Calculated properties

compound; space group; case; theory; remark; result
dissociation of adsorbed CH3C(O)CC(CH)O into adsorbed CH2C(O)CC(CH)O and H on Ir(211); -; -; rev-vdW-DF2; not checked against measurements; reaction energy with each species adsorbed separately -0.44 eV
zircon-type hafnium silicate; -; (N_O–v_O) defect complex, charge 0, spin 1/2, about Cs symmetry, nucleus: Hf with 7 O at 2.04 to 2.23 Å, 3.71 Å from the atom with the most spin; PBEsol on HSE06 geometries; this charge is never the stable one; N↑ − N↓ in the atom's Voronoi cell 0.121 electrons
4H-SiC(0001), with one H on each top Si atom, after adsorbing 1.0 HCl per nm²; -; 0.98 nm² cell; r²SCAN+rVV10; "a rebuilt layer, which a real surface needn't reach; on the hexagonally stacked one of this polytype's two terraces; this method missed its lab check on level shifts"; modification-induced vacuum level shift, measured against the potential deep inside the slab 0.08 eV
TiN(111) terminated by a full O overlayer where the next N plane would sit, with one H per three O; -; reaction OH* + H2 → H* + H2O, 0.93 nm² cell; r²SCAN+rVV10; -; "d_TS(H–O) of the bond formed in the reaction 1.04 Å; d_TS(Ti–H) of the bond formed in the reaction 1.76 Å; H-H distance at the transition state, for a bond that the reaction breaks 1.14 Å; Ti-O interatomic distance at the TS geometry (min. of 3 bonds broken in the reaction) 2.15 Å; longest of the 3 scissile Ti–O bond lengths in the TS geometry 3.21 Å; lower bound on the magnitude of the imaginary vibrational frequency at the transition state 412 1/cm"
La3Pd5Si; Imma, no. 74; r2SCAN structure, axes a < c < b; r²SCAN + Boltzmann transport with a constant relaxation time; this method missed its lab check on Hall coefficients for a constant mean free path; "ordinary low-field Hall coefficient R_H for B ∥ a at 295 K (negative for electrons) -14.5 ×10⁻¹⁰ m³/C; weak-field ordinary Hall coefficient at 295 K with the magnetic field along the b axis -6.33 ×10⁻¹⁰ m³/C; ordinary Hall coefficient R_0 in the low-field limit (T = 295 K, H ∥ c, negative for electrons) -9.15 ×10⁻¹⁰ m³/C; directionally averaged low-field Hall coefficient R_0 at T = 295 K -9.99 ×10⁻¹⁰ m³/C"
amorphous Si3N4 surface with 4.3 NH2 nm⁻² and 4.3 NH nm⁻²; -; "reaction C2H3O2* + H* → AcOH at a full inhibitor layer of acetic acid (bound by AcOH + NH2* → C2H3O2* + NH3; 4.3 per nm²), 1.16 nm² cell"; transition-state theory on optB88-vdW//r²SCAN+rVV10; "r2SCAN+rVV10 missed its lab check on layers' densities and losses; a higher saddle may lie on the way; its edge-sharing tetrahedra may be unusually reactive; one patch of a glass that a learned potential made; the saddle may be that of another motion; the slab has a lower form"; "activation energy of the forward reaction from the local Arrhenius slope at 250 °C 2.16 eV; log10 of the first-order rate constant of the forward reaction in s⁻¹ at 250 °C -8.3; log10 of the backward rate constant (s⁻¹) at 250 °C 10.4"
amorphous hydrogenated carbon (a-C:H) containing 36 at.% hydrogen (C96H54 model); -; one Ar atom, at one cell's bottleneck, in a ring of 24 C atoms, centred 1.72 Å from the nearest atom of the undisturbed glass, closest contact Ar to H 2.09 Å, at the transition state; r²SCAN+rVV10; the glass is a bond-switching model; "Bader atomic charge Q(Ar) -0.02 e; maximum atomic displacement of the glass 0.66 Å; glass strain energy 0.62 eV"
amorphous HfO2 with 6.7 OH per nm²; -; "reaction OH* + PhPO3H2 → C6H6O3P* + H2O (with further changes of bonds; PhPO3H2 = phenylphosphonic acid), 1.19 nm² cell"; HSE06-D3(BJ)//r²SCAN+rVV10; "not checked against measurements; one patch of a glass that a learned potential made; the gaseous product is hardly bound there"; energy change of reaction from isolated reactants to adsorbed products -2.16 eV
beryllium- and silicon-codoped wurtzite AlN, with 16.7% and 16.7% of cation sites occupied, respectively; -; stress-free, one quasi-random Al32Be8Si8N48 cell, single domain; r²SCAN+rVV10; not checked against measurements; "piezoelectric tensor element e33 1.27 C/m²; piezoelectric tensor element e31 -0.39 C/m²; piezoelectric tensor element e15 -0.19 C/m²; piezoelectric modulus e31,f of a laterally clamped film -0.73 C/m²"
InAs (F-43m) with Sn on 3.7% of the In sites (6.6×10²⁰ cm⁻³); -; periodic array of neutral dopants, at the undoped r2SCAN+rVV10 lattice, no spin-orbit coupling; HSE06 on r²SCAN geometries; this method missed its lab check; calculated bandgap shift upon doping, measured between the host-like band edges -0.114 eV
Si(001)-2×1 with adsorbed H on all spectator sites; -; band of the symmetric Si-H stretch of SiH3 bonded to Si (one mode per cell) at the reacting site after the step Si2H6(g) → Si2H5* + H* (at the two atoms of one dimer (bare Si and bare Si)), 2.4 nm² cell; r²SCAN+rVV10; "not checked against measurements; this method's intensities are noisy on Si and Ge, and weak ones by twofold or more; the product may have lower forms"; IR band intensity per simulation cell (electric field along the surface normal) 0.5 km/mol
H3PO4-mediated Ga–O bond scission in the Ga2O3 model cluster GaF2(H2O)-OGa(OH)2(H2O) in water; -; 3 further explicit waters, etchant at 1 mol/L, a path on which the metal first binds the new group; ωB97M-V/SMD//B3LYP-D4; "this method missed its lab check; the change with temperature is unreliable; the metal has fewer neighbors than in many solids, so may react far more easily than its film; the metal may hold too few waters; ωB97M-V's barriers on metals are below measured ones; forms with a further bridge, which can be much lower, were left out"; "Gibbs free energy of activation ΔG‡ at 80 °C for the greatest climb from the reactants or any previously reached minimum 44.8 kJ/mol; log10(k_Eyring/s⁻¹) per bond at 80 °C with 1 mol/L etchant 6.2; Gibbs free energy of activation ΔG‡ at 160 °C for the greatest climb from the reactants or any previously reached minimum 46.7 kJ/mol; log10(k_Eyring/s⁻¹) per bond at 160 °C with 1 mol/L etchant 7.3"